[r²SCAN+U+rVV10] diamminenickel(II) chloride (Ni(NH3)2Cl2) (C2/m, no. 12): elastic constant (C44) = 18.2 GPa, elastic constant (C55) = 14.3 GPa, elastic constant (C66) = 18.3 GPa, elastic constant (C15) = 3.7 GPa, elastic constant (C25) = 4.9 GPa, elastic constant (C35) = 2.6 GPa
[DFT (r2SCAN)] HfGa (Cmcm): elastic constant (C44) = 63.7 GPa, elastic constant (C55) = 146 GPa, elastic constant (C66) = 75.0 GPa
[DFT (r2SCAN)] Zn2Pt9Mn (P4/mmm, no. 123): elastic constant (C11) = 308 GPa, elastic constant (C12) = 192 GPa, elastic constant (C13) = 196 GPa, elastic constant (C33) = 305 GPa, elastic constant (C44) = 102 GPa, elastic constant (C66) = 102 GPa
[DFT (r2SCAN)] ZrVGe (I4/mmm): elastic constant (C11) = 188 GPa, elastic constant (C12) = 118 GPa, elastic constant (C13) = 72.7 GPa, elastic constant (C33) = 301 GPa, elastic constant (C44) = 94.5 GPa, elastic constant (C66) = 149 GPa
[DFT (r2SCAN)] ScInB2O6 (R-3, no. 148): elastic constant (C11) = 345 GPa, elastic constant (C12) = 138 GPa, elastic constant (C13) = 116 GPa, elastic constant (C33) = 206 GPa, elastic constant (C44) = 78.3 GPa, elastic constant (C14) = 26.4 GPa
[DFT (r2SCAN)] CuPtHf (Cmcm, no. 63): elastic constant (C11) = 264 GPa, elastic constant (C12) = 147 GPa, elastic constant (C13) = 144 GPa, elastic constant (C22) = 253 GPa, elastic constant (C23) = 134 GPa, elastic constant (C33) = 288 GPa
[DFT (r2SCAN)] In6Ni3La (Pmmn, no. 59): elastic constant (C44) = 35.2 GPa, elastic constant (C55) = 48.0 GPa, elastic constant (C66) = 60.0 GPa
[DFT (r2SCAN)] BaTeO4 (P21/c): elastic constant (C11) = 91.4 GPa, elastic constant (C12) = 37.6 GPa, elastic constant (C13) = 48.4 GPa, elastic constant (C22) = 124 GPa, elastic constant (C23) = 37.4 GPa, elastic constant (C33) = 115 GPa
[r²SCAN+rVV10] C12H14O2S (P-1, no. 2): elastic constant (C45) = 1.1 GPa, elastic constant (C46) = 0.7 GPa, elastic constant (C56) = 0.6 GPa
[DFT (r2SCAN)] Sc8CO4N3 (R-3m, no. 166): elastic constant (C11) = 392 GPa, elastic constant (C12) = 96.8 GPa, elastic constant (C13) = 99.8 GPa, elastic constant (C33) = 365 GPa, elastic constant (C44) = 140 GPa, elastic constant (C14) = -0.2 GPa
[DFT (r2SCAN)] Ti5Ge2As2 (Cmce, no. 64): elastic constant (C44) = 65.6 GPa, elastic constant (C55) = 86.4 GPa, elastic constant (C66) = 20.6 GPa
[DFT (r2SCAN)] Pd2RhSb4 (C2/m, no. 12): elastic constant (C11) = 190 GPa, elastic constant (C12) = 70.0 GPa, elastic constant (C13) = 59.7 GPa, elastic constant (C22) = 157 GPa, elastic constant (C23) = 88.0 GPa, elastic constant (C33) = 164 GPa
[r²SCAN+rVV10] Sn4SbP2 (R-3m): elastic constant (C11) = 103 GPa, elastic constant (C12) = 38.1 GPa, elastic constant (C13) = 34.7 GPa, elastic constant (C33) = 86.3 GPa, elastic constant (C44) = 41.0 GPa, elastic constant (C14) = 9.3 GPa
[r²SCAN+rVV10] SrAg2TeSe (P3m1): elastic constant (C11) = 77.5 GPa, elastic constant (C12) = 39.1 GPa, elastic constant (C13) = 36.4 GPa, elastic constant (C33) = 75.7 GPa, elastic constant (C44) = 5.0 GPa, elastic constant (C14) = 0.4 GPa
[DFT (r2SCAN)] InCu2Mg (Fm-3m, no. 225): elastic constant (C11) = 118 GPa, elastic constant (C12) = 82.2 GPa, elastic constant (C44) = 77.5 GPa
[DFT (r2SCAN)] Zn3Ga2Al3 (Immm): elastic constant (C11) = 128 GPa, elastic constant (C12) = 57.1 GPa, elastic constant (C13) = 54.1 GPa, elastic constant (C22) = 120 GPa, elastic constant (C23) = 67.8 GPa, elastic constant (C33) = 126 GPa
[r²SCAN+rVV10] C2H4N8O2Rb2 (P2_1/c, no. 14): elastic constant (C11) = 28.2 GPa, elastic constant (C12) = 29.5 GPa, elastic constant (C13) = 18.2 GPa, elastic constant (C22) = 52.2 GPa, elastic constant (C23) = 20.7 GPa, elastic constant (C33) = 51.6 GPa
[DFT (r2SCAN)] Pd6MgLa (P4/mmm, no. 123): elastic constant (C11) = 158 GPa, elastic constant (C12) = 109 GPa, elastic constant (C13) = 112 GPa, elastic constant (C33) = 158 GPa, elastic constant (C44) = 52.7 GPa, elastic constant (C66) = 46.4 GPa
[r²SCAN+rVV10] C20H22Mo2N2O8 (P-1, no. 2): elastic constant (C45) = 3.3 GPa, elastic constant (C46) = -8.9 GPa, elastic constant (C56) = -3.6 GPa
[DFT (r2SCAN)] RuSc2GeSi (C2/m, no. 12): elastic constant (C44) = 61.9 GPa, elastic constant (C55) = 73.3 GPa, elastic constant (C66) = 89.4 GPa, elastic constant (C15) = -5.5 GPa, elastic constant (C25) = 0.4 GPa, elastic constant (C35) = 17.6 GPa
[DFT (r2SCAN)] ZnIrCa4 (C2/c, no. 15): elastic constant (C44) = 11.2 GPa, elastic constant (C55) = 10.5 GPa, elastic constant (C66) = 4.8 GPa, elastic constant (C15) = 7.5 GPa, elastic constant (C25) = 3.2 GPa, elastic constant (C35) = -5.1 GPa
[r²SCAN+rVV10] Sn2K2Se5 (C2/c, no. 15): elastic constant (C46) = -0.3 GPa
[r²SCAN+rVV10] SnNa6I8 (Fm-3m, no. 225): elastic constant (C11) = 35.3 GPa, elastic constant (C12) = 7.2 GPa, elastic constant (C44) = 7.4 GPa
[r²SCAN+rVV10] barium hexafluorophosphate (Ba(PF6)2) (P1, no. 1): elastic constant (C44) = 8.1 GPa, elastic constant (C55) = 7.1 GPa, elastic constant (C66) = 9.6 GPa, elastic constant (C14) = 1.5 GPa, elastic constant (C15) = 1.6 GPa, elastic constant (C16) = 0.4 GPa
[r²SCAN+rVV10] InCdAgS3 (Cm, no. 8): elastic constant (C44) = 17.7 GPa, elastic constant (C55) = 15.2 GPa, elastic constant (C66) = 9.3 GPa, elastic constant (C15) = -2.3 GPa, elastic constant (C25) = -5.4 GPa, elastic constant (C35) = 7.0 GPa
[r²SCAN+rVV10] SrGeAs2 (I-42d, no. 122) (remark: elastically unstable): elastic constant (C11) = 110 GPa, elastic constant (C12) = 46.3 GPa, elastic constant (C13) = 30.5 GPa, elastic constant (C33) = 43.4 GPa, elastic constant (C44) = 14.8 GPa, elastic constant (C66) = -5.5 GPa
[DFT (r2SCAN)] Cu3ScSe3 (R-3): elastic constant (C15) = -5.4 GPa
[DFT (r2SCAN)] Ni13Dy4C4 (Cmmm, no. 65): elastic constant (C44) = 58.2 GPa, elastic constant (C55) = 56.1 GPa, elastic constant (C66) = 82.8 GPa
[DFT (r2SCAN)] HfZrAs2Se2 (Imm2): elastic constant (C11) = 166 GPa, elastic constant (C12) = 35.1 GPa, elastic constant (C13) = 64.7 GPa, elastic constant (C22) = 275 GPa, elastic constant (C23) = 52.6 GPa, elastic constant (C33) = 182 GPa
[DFT (r2SCAN)] AgSc2Si3 (Fmmm, no. 69): elastic constant (C44) = 62.6 GPa, elastic constant (C55) = 44.9 GPa, elastic constant (C66) = 39.6 GPa
[DFT (r2SCAN)] monoclinic bismuth scandate: elastic constant (C11) = 189 GPa, elastic constant (C12) = 40.2 GPa, elastic constant (C13) = 81.4 GPa, elastic constant (C22) = 145 GPa, elastic constant (C23) = 54.5 GPa, elastic constant (C33) = 224 GPa
[DFT (r2SCAN)] Fe2YSiC (Cmcm, no. 63): elastic constant (C44) = 64.9 GPa, elastic constant (C55) = 123 GPa, elastic constant (C66) = 84.8 GPa